Calculated properties

| Formula | Symmetry | Case | Functional | Remark | Result |
|---|---|---|---|---|---|
| amorphous MoO3 surface bearing 4.1 OH groups per square nanometer, a model of the native oxide on Mo metal | - | reaction Ru(tmm)(CO)3 → Ru(tmm)(CO)2* + CO (Ru(tmm)(CO)3 = tricarbonyl(trimethylenemethane)ruthenium) at a full inhibitor layer of 3-hexyne (bound by hexyne + H* → C6H11*; 2.7 per nm²), 1.46 nm² surface unit cell | optB88-vdW//r2SCAN+rVV10 | not checked against measurements; an unconfirmed saddle; one patch of a glass that a learned potential made | apparent activation energy relative to the separated reactants 1.16 eV; activation energy from the adsorbed state 1.87 eV; inhibitor-induced shift in transition-state energy (inhibited minus uninhibited surface, each at its best site) 0.26 eV |
| loss of one I atom from adsorbed MoOI2 to the Mo(110) surface, leaving MoOI* and I* | - | - | rev-vdW-DF2 | this method puts whole depositions too far uphill | reaction energy with each species adsorbed separately -0.49 eV |
| the gas-phase ligand exchange MoF6 + AlI3 → MoF5I + AlFI2 | - | - | transition-state theory with Eckart tunneling on ωB97M-V//ωB97X-D3(BJ) (ωB97X-V for some structures) | not checked against measurements; overstated, as the saddle lies below the reactants | decadic logarithm of the reaction rate constant in cm³ per molecule per second at 100 °C in the high-pressure limit -14.5; decadic logarithm of the reaction rate constant in cm³ per molecule per second at 200 °C in the high-pressure limit -14.5; decadic logarithm of the reaction rate constant in cm³ per molecule per second at 300 °C in the high-pressure limit -14.5; decadic logarithm of the reaction rate constant in cm³ per molecule per second at 400 °C in the high-pressure limit -14.5 |
| an isolated pair of neutral Rb atoms | - | lowest electronic state found, relative to the separate atoms | scalar-relativistic ωB97M-V | not checked against measurements | E_int at R = 0.7 Å 692.6 eV; E_int at R = 0.8 Å 438.3 eV; E_int at R = 0.9 Å 292.4 eV; E_int at R = 1 Å 200.8 eV; E_int at R = 1.1 Å 140.4 eV; E_int at R = 1.2 Å 99.89 eV |
| clean ruthenium (0001) surface | - | reaction Hf(NMe2)4 → C8H23HfN4* + H* (by C-H scission; Hf(NMe2)4 = tetrakis(dimethylamido)hafnium) at a full inhibitor layer of 2,2,6,6-tetramethyl-3,5-heptanedione (enol) (bound by Hthd → C11H19O2* + ½ H2; 1.9 per nm²), in-plane cell area 1.57 nm², pressure of the gas 10 Pa | transition-state theory on r2SCAN+rVV10 | not checked against measurements; a product has no bond to the surface, and might desorb; assumes that the H is carried off; with estimated vibrations | log10 of the site-normalised net rate (s⁻¹) at 150 °C, parallel reactions not considered -13.4; log10 of the site-normalised net rate (s⁻¹) at 250 °C, parallel reactions not considered -12.1; log10 of the site-normalised net rate (s⁻¹) at 350 °C, parallel reactions not considered -11.2 |
| Ta(CH3OH)(CH3O)2(NH)* → Ta(CH3O)2(NH)* + CH3OH* on the N-terminated ε-TaN(10-11) surface | - | - | harmonic transition-state theory on rev-vdW-DF2 | this method missed its lab check on barriers | log10 of the forward rate constant in s⁻¹ at 200 °C 9.3; log10 of the forward rate constant in s⁻¹ at 300 °C 10.1; log10 of the forward rate constant in s⁻¹ at 400 °C 10.8; log10(k_rev/s⁻¹) at 300 °C, per site at unit coverages 3.1 |
| amorphous InGaZnO4 of low density (4.75 g/cm³) | - | O atom (bonded to 2 In and 1 Ga; 3.50 Å from the defect) at an O vacancy (charge 0; the missing O was bonded to 3 In; nearest metals In at 1.9 Å, In at 2.0 Å, In at 3.0 Å, Zn at 3.3 Å and In at 3.6 Å) | DFT (r2SCAN) | such values missed their lab check; a learned potential made the glass | ¹⁷O quadrupole coupling constant (C_Q) 4.52 MHz; asymmetry parameter η of the electric field gradient tensor 0.72 |
| monoclinic HfO2 | - | point defect Al_Hf, charge 0, spin 1/2, about C1 symmetry, nucleus: O with 3 Hf at 2.04 to 2.17 Å, 2.74 Å from the atom with the most spin | hybrid DFT (HSE06) | a lower, rearranged state exists | p-projected spin magnetization within the atom's PAW sphere 0.036 electrons |
| amorphous 2:1:1 indium-gallium-zinc oxide | - | In atom (with a share of the trapped electrons; neighbours O at 2.13, 2.28, 2.32 and 2.37 Å; nearest metal Ga at 2.81 Å; 1.89 Å from the defect) at an O vacancy (charge 0; the missing O was bonded to 2 In and 1 Ga; nearest metals Ga at 1.6 Å, In at 1.9 Å, In at 2.6 Å, Zn at 2.7 Å and Zn at 2.9 Å) | DFT (r2SCAN) | not checked against measurements; a learned potential made the glass; with the core hole its sign may differ | initial-state ΔBE(In 1s) vs. the In mean in the defect-free film 0.50 eV; initial-state contribution to the In 1s binding energy shift, referenced to the same atom with no defect present 0.22 eV |
| a 5-atom Ag cluster on Pt(111) | - | lowest flat-lying form | r2SCAN+rVV10 | the program warned about an electronic state | shortest Ag-Ag internuclear distance in the cluster 2.82 Å; shortest distance to a surface Pt atom 2.72 Å; net Bader charge of the cluster 0.91 e; net Hirshfeld spin moment of the cluster 0.0 Bohr magnetons; metal–support adhesion energy of the whole cluster, with the free cluster held in its adsorbed shape (positive if bound) 9.33 eV |
| polar orthorhombic ZrO2 (space group 29) with cation-site Mg at 3.12% and compensating O vacancies on 1.56% of the O sublattice | - | (001) film, -2% epitaxial strain, one Zr31MgO63 SQS supercell | r2SCAN+rVV10 | - | average AIM (Bader) charge of Mg 1.77 e; average AIM (Bader) charge of Zr 2.68 e; average AIM (Bader) charge of O -1.35 e |
| In-Zn-O in the amorphous phase (In:Zn at. ratio 1:1) | - | In atom (with a share of the trapped electrons; neighbours O at 2.12, 2.13, 2.17, 2.23 and 2.28 Å; nearest metal Zn at 2.82 Å; 2.1 Å from the defect) at an O vacancy (charge 0; the missing O was bonded to 3 In and 1 Zn; nearest metals Zn at 1.9 Å, In at 2.1 Å, In at 2.2 Å, In at 2.7 Å and Zn at 3.3 Å) | DFT (r2SCAN) | a learned potential made the glass; the structure isn't a minimum in HSE06; it may ionize in a larger cell | ns(defect) − ns(no defect) within the same atom's sphere 0.06 |
| Y,Ti-codoped m-ZrO2 (P21/c), 6.25% Y and 3.12% Ti per cation site, compensating V_O on 1.56% of O sites | - | relaxed lattice parameters and positions (zero stress), one Zr29Y2TiO63 SQS, no configurational averaging | r2SCAN+rVV10 | - | effective coordination of Y atoms 6.7; average bond length lav of Y 2.260 Å; effective coordination of Zr atoms 6.6; average bond length lav of Zr 2.140 Å; effective coordination of Ti atoms 5.3; average bond length lav of Ti 1.966 Å |
| initially clean wurtzite ZnO (10-10) with 1.5 O per nm² replaced by Cl at 2 Cl per O | - | surface unit cell of 1.34 nm² | HSE06//r2SCAN+rVV10 | - | HOMO level of the slab relative to vacuum -7.31 eV; LUMO level of the slab relative to vacuum -4.71 eV |
| gaseous SiHF2Br | - | name: bromodifluorosilane | binary-encounter-Bethe (BEB) theory on Hartree-Fock orbitals with an ωB97M-V threshold | not checked against measurements | peak total electron-impact ionisation cross-section 8.03 Å²; E(σ_max) for electron-impact ionization 82 eV |
| Pt_3 on clean Si(100)-p(2×2) with buckled dimers | - | most stable structure found, including reactions with the surface | r2SCAN+rVV10 | this method missed its lab check; it reacts with the surface, and a lower structure may well be missing | ΔE per atom relative to bulk metal -0.43 eV; average binding energy per atom of the supported cluster, free-atom reference (positive = bound) 6.54 eV |
| an O vacancy in a stack of amorphous ZrO2 between Pt(111) electrodes | - | 2.1 Å from the electrode's outer plane at interface 2, at a site bonded to 1 Pt + 3 Zr, 9.9×10¹³ per cm² | DFT (r2SCAN) | one site in one model; includes a wider rearrangement of the stack; only its sign was checked against measurements | shift of the metal/oxide barrier for electrons (positive toward higher effective work function) -0.15 eV |
| non-crystalline Si3N4 with 4.3 surface NH2 and 4.3 surface NH per square nanometer | - | reaction [C2H4S2]H* + HfCl4 → [C2H4S2]HfCl3* + HCl at a full inhibitor layer of 1,2-ethanedithiol (bound by ethanedithiol + NH2* → C2H5S2* + NH3; 3.4 per nm²), in-plane cell area 1.16 nm², pressure of the gas 10 Pa | transition-state theory on r2SCAN+rVV10 | not checked against measurements; its edge-sharing tetrahedra may be unusually reactive; one patch of a glass that a learned potential made; the reference layer relaxed to a lower form; the slab has a lower form; with estimated vibrations | Arrhenius activation energy for reaction from the adsorbed state (250 °C) 1.12 eV; log10 of the attempt frequency for reaction from the adsorbed state in s⁻¹ at 250 °C 13.1; log10 of the rate constant from the adsorbed state in s⁻¹ at 250 °C 2.3; log10(k_−1/s⁻¹) for the reverse step at 250 °C 12.5; log10 of the reaction probability at 250 °C -3.9 |
| 3C-SiC | F-43m | vacancy of C next to a vacancy of Si, 3C polytype, charge -1, spin 1/2, about Cs symmetry, nucleus: Si with 4 C at 1.88 to 1.89 Å, 4.63 Å from the atom with the most spin, mean of 2 alike | PBEsol on HSE06 geometries | - | N↑ − N↓ in the atom's Voronoi cell 0.005 electrons |
| the gas-phase reaction SiMe3(OiPr) → SiMe3(OH) + propene | - | - | CCSD(T)//PBE0-D3(BJ) | not checked against measurements | ΔH‡_298K for a single step 263.0 kJ mol⁻¹ |
| TiSi2 | Cmcm, no. 63 | chemical (antisite) disorder, long-range order parameter S = 0.91, with 1 fully ordered and 0 fully disordered | DFT-PBEsol | - | r.m.s. atomic displacement √⟨u²⟩ relative to the lattice sites 0.15 Å; largest principal strain against the perfect crystal at equal volume (in any cell, uncertain by up to 2 points) 1.1 % |
| ZrP | Fm-3m | averaged over orientations, single crystal with fully diffuse surfaces | PBEsol + a Boltzmann size-effect model | not checked against measurements; its bulk resistivity comes from a calculation that missed its lab check | resistivity of a 5 nm wide square wire at 295 K 41.8 μΩ cm; resistivity of a 10 nm wide square wire at 295 K 31.8 μΩ cm; resistivity of a 20 nm wide square wire at 295 K 27.1 μΩ cm; resistivity of a 50 nm wide square wire at 295 K 24.5 μΩ cm |
| monoclinic β-Ga2O3 (C2/m) with 1.67% of the Ga atoms replaced by Si (6.3×10²⁰ cm⁻³) | - | neutral impurity under periodic boundary conditions, site surrounded by 4 O, cell held at the undoped r2SCAN lattice, without spin-orbit coupling | LAK on r2SCAN geometries | not checked against measurements | cell volume times rms matrix element of the dopant potential between conduction states separated by 0.56 Å⁻¹ and lying 0.92 eV from the band edge 26 eV Å³ |
| reaction CH2C* → CH2* + C* on Si-terminated HfSi(210) (axes b < c < a) | - | - | r2SCAN+rVV10//rev-vdW-DF2 | not checked against measurements; the surface itself rearranges | reaction energy with each species adsorbed separately 0.85 eV |